Computed values

1. Hf4Se3S5 in No. 8, two-dimensional crystal, 1 monolayer: PBE+D3(BJ) ionization potential 5.87 eV